Calculated properties

FeSi-type PdAl by r²SCAN -> bulk modulus B_0 166 GPa
Be1 Cu1 In1 Se4 Zn1 in I-4 by r2SCAN+rVV10 -> bulk modulus B_0 70 GPa
Gd1 Ni1 Si3 in Cmmm by r2SCAN+rVV10 -> bulk modulus B_0 129 GPa
Li1 Te4 Y3 in I4/mmm by r2SCAN+rVV10 -> bulk modulus B_0 58 GPa